Computed values

We ran DFT (r2SCAN) on Heusler AlMnIr₂ and found that its enthalpy of formation is -0.75 eV/atom.